Computed values

| compound | system | method | remark | result |
|---|---|---|---|---|
| bare Cu(111) surface | tetrakis(ethylmethylamido)hafnium adsorbed on a full inhibitor layer of acetic acid (bound by AcOH → C2H3O2* + ½ H2; 6.7 per nm²), less one molecule per cell,, supercell area of 1.48 nm² | transition-state theory on r2SCAN+rVV10 | not checked against measurements; with estimated vibrations | log10 of the molecular desorption rate constant in s⁻¹ at 150 °C 12.4 |
| clean TiN(100) surface | HfCl4 adsorbed on a full inhibitor layer of acetylacetone (enol) (bound by Hacac → C5H7O2* + ½ H2; 3.4 per nm²), supercell area of 1.78 nm² | transition-state theory on optB88-vdW//r2SCAN+rVV10 | not checked against measurements; with estimated vibrations | log10 of the molecular desorption rate constant in s⁻¹ at 150 °C 11.8; log10 of the molecular desorption rate constant in s⁻¹ at 250 °C 12.7 |
| bare Ru(0001) | tricarbonyl(2,3-dimethylbutadiene)ruthenium adsorbed on a full inhibitor layer of acetylacetone (enol) (bound by Hacac → C5H7O2* + ½ H2; 2.5 per nm²), less one molecule per cell,, 1.57 nm² cell | transition-state theory on rev-vdW-DF2//r2SCAN+rVV10 | not checked against measurements; it binds more strongly between the inhibitors; the inhibitors move aside, over an unknown barrier; with estimated vibrations | log10 of the molecular desorption rate constant in s⁻¹ at 150 °C 12.0 |
| methyl-terminated amorphous SiO2 with residual OH (2.8 Si-CH3 and 1.4 OH per nm²), a model of SiOCH | H2 adsorbed on a full inhibitor layer of butylphosphonic acid (bound by BuPO3H2 + OH* → PC4H10O3* + H2O; 0.7 per nm²), supercell area of 1.45 nm² | transition-state theory on HSE06-D3(BJ)//r2SCAN+rVV10 | r2SCAN+rVV10 missed its lab check on layers' densities and losses; one patch of a glass that a learned potential made; the slab may have a lower form | log10 of the molecular desorption rate constant in s⁻¹ at 450 °C 13.1 |
| bare W(110) surface | HfCl4 adsorbed on a full inhibitor layer of ethanol (bound by EtOH → C2H5O* + ½ H2; 6.7 per nm²), supercell area of 1.48 nm² | transition-state theory on optB88-vdW//r2SCAN+rVV10 | not checked against measurements; with estimated vibrations | log10 of the molecular desorption rate constant in s⁻¹ at 150 °C 11.2; log10 of the molecular desorption rate constant in s⁻¹ at 250 °C 12.3; log10 of the molecular desorption rate constant in s⁻¹ at 350 °C 12.9 |
| OH-terminated amorphous Al2O3 (7.2 OH nm⁻²) | MoO2Cl2 adsorbed on a full inhibitor layer of hexafluoroacetylacetone (enol) (bound by Hhfac + OH* → C5HO2F6* + H2O; 2.7 per nm²), supercell area of 1.11 nm² | transition-state theory on optB88-vdW//r2SCAN+rVV10 | not checked against measurements; one patch of a glass that a learned potential made; the slab has a lower form; with estimated vibrations | log10 of the molecular desorption rate constant in s⁻¹ at 250 °C 12.2 |
| AlN(0001) with 0.75 ML NH2 and 0.25 ML NH3 on the surface Al atoms, after the reaction N-H* + MoCl5 → N-MoCl4* + HCl | H2 adsorbed, supercell area of 1.00 nm² | transition-state theory on optB88-vdW//r2SCAN+rVV10 | not checked against measurements; the polar slab has an unscreened field; the precursor's own reaction is doubtful | log10 of the molecular desorption rate constant in s⁻¹ at 150 °C 12.9; log10 of the molecular desorption rate constant in s⁻¹ at 250 °C 12.8; log10 of the molecular desorption rate constant in s⁻¹ at 350 °C 12.7; log10 of the molecular desorption rate constant in s⁻¹ at 450 °C 12.5 |
| hydroxylated m-ZrO2(-111), bridging OH coverage 4.5 nm⁻² | tetrakis(dimethylamido)hafnium adsorbed on a full inhibitor layer of bis(dimethylamino)dimethylsilane (bound by SiMe2(NMe2)2 + H* → SiC4H12N* + C2H7N; 2.3 per nm²), supercell area of 1.33 nm² | transition-state theory on HSE06-D3(BJ)//r2SCAN+rVV10 | not checked against measurements; the reference layer relaxed to a lower form; with estimated vibrations | log10 of the molecular desorption rate constant in s⁻¹ at 150 °C 12.8 |
| bare Mo(110) surface | dicarbonyl(methylcyclopentadienyl)(nitrosyl)molybdenum adsorbed on a full inhibitor layer of acetylacetone (enol) (bound by Hacac → C5H7O2* + ½ H2; 3.3 per nm²), supercell area of 1.54 nm² | transition-state theory on rev-vdW-DF2//r2SCAN+rVV10 | not checked against measurements; with estimated vibrations | log10 of the molecular desorption rate constant in s⁻¹ at 150 °C 12.7 |
| Ge(100) (2×1) reconstructed surface with every dimer atom capped by one H | (dimethylamino)trimethylsilane adsorbed, supercell area of 1.28 nm² | transition-state theory on ωB97M-V//r2SCAN+rVV10 | not checked against measurements | log10 of the molecular desorption rate constant in s⁻¹ at 150 °C 11.8; log10 of the molecular desorption rate constant in s⁻¹ at 250 °C 12.8 |
| OH-terminated amorphous HfO2 (6.7 OH nm⁻²) | (cyclopentadienyl)tris(dimethylamido)hafnium adsorbed on a full inhibitor layer of acetylacetone (enol) (bound by Hacac + OH* → C5H7O2* + H2O; 3.3 per nm²), supercell area of 1.19 nm² | transition-state theory on optB88-vdW//r2SCAN+rVV10 | not checked against measurements; one patch of a glass that a learned potential made; with estimated vibrations | log10 of the molecular desorption rate constant in s⁻¹ at 150 °C 8.6; log10 of the molecular desorption rate constant in s⁻¹ at 250 °C 10.6; log10 of the molecular desorption rate constant in s⁻¹ at 350 °C 12.0 |
| OH-terminated amorphous InGaZnO4 (6.9 OH nm⁻²) | tetrakis(dimethylamido)hafnium adsorbed on a full inhibitor layer of butanethiol (bound by BuSH + OH* → C4H9S* + H2O; 5.2 per nm²), less one molecule per cell,, supercell area of 1.16 nm² | transition-state theory on optB88-vdW//r2SCAN+rVV10 | not checked against measurements; one patch of a glass that a learned potential made; the slab has a lower form; with estimated vibrations | log10 of the molecular desorption rate constant in s⁻¹ at 150 °C 9.7; log10 of the molecular desorption rate constant in s⁻¹ at 250 °C 11.5; log10 of the molecular desorption rate constant in s⁻¹ at 350 °C 12.7 |
| a-Si3N4 surface bearing 4.3 NH2 groups and 4.3 NH groups per nm² | MoF6 adsorbed on a full inhibitor layer of acetic acid (bound by AcOH + NH2* → C2H3O2* + NH3; 4.3 per nm²), less one molecule per cell,, supercell area of 1.16 nm² | transition-state theory on rev-vdW-DF2//r2SCAN+rVV10 | not checked against measurements; one patch of a glass that a learned potential made; the slab has a lower form; with estimated vibrations | log10 of the molecular desorption rate constant in s⁻¹ at 250 °C 12.3 |
| amorphous MoO3 with 4.1 × 10¹⁴ OH/cm² (model of Mo native oxide) | MoCl5 adsorbed on a full inhibitor layer of 3-hexyne (bound by hexyne + H* → C6H11*; 2.7 per nm²), less one molecule per cell,, supercell area of 1.46 nm² | transition-state theory on rev-vdW-DF2//r2SCAN+rVV10 | not checked against measurements; one patch of a glass that a learned potential made; with estimated vibrations | log10 of the molecular desorption rate constant in s⁻¹ at 250 °C 12.4 |
| hydrogen-terminated silicon (110) surface with one H atom on each topmost Si | PCl3 adsorbed, supercell area of 1.25 nm² | transition-state theory on ωB97M-V//r2SCAN+rVV10 | not checked against measurements | log10 of the molecular desorption rate constant in s⁻¹ at 150 °C 12.8 |
| amorphous TiO2 (OH density 4.1 nm⁻²) bearing the surface product of Mo(CO)6 → Mo(CO)5* + CO | H2 adsorbed, supercell area of 1.46 nm² | transition-state theory on rev-vdW-DF2//r2SCAN+rVV10 | not checked against measurements; one patch of a glass that a learned potential made | log10 of the molecular desorption rate constant in s⁻¹ at 150 °C 12.7; log10 of the molecular desorption rate constant in s⁻¹ at 250 °C 12.7; log10 of the molecular desorption rate constant in s⁻¹ at 350 °C 12.6; log10 of the molecular desorption rate constant in s⁻¹ at 450 °C 12.6 |
| amorphous Ta2O5 with 4.7 OH per nm² | MoCl5 adsorbed on a full inhibitor layer of butylphosphonic acid (bound by BuPO3H2 + OH* → PC4H10O3* + H2O; 4.7 per nm²), 1.27 nm² cell | transition-state theory on rev-vdW-DF2//r2SCAN+rVV10 | not checked against measurements; one patch of a glass that a learned potential made; the slab has a lower form; with estimated vibrations | log10 of the molecular desorption rate constant in s⁻¹ at 250 °C 12.7 |
| bare C54-phase TiSi2(001) | tetrakis(dimethylamido)hafnium adsorbed on a full inhibitor layer of acetylacetone (enol) (bound by Hacac → C5H7O2* + H*; 2.6 per nm²), supercell area of 1.57 nm² | transition-state theory on optB88-vdW//r2SCAN+rVV10 | not checked against measurements; the slab has a lower form; with estimated vibrations | log10 of the molecular desorption rate constant in s⁻¹ at 150 °C 10.0; log10 of the molecular desorption rate constant in s⁻¹ at 250 °C 11.8; log10 of the molecular desorption rate constant in s⁻¹ at 350 °C 12.9 |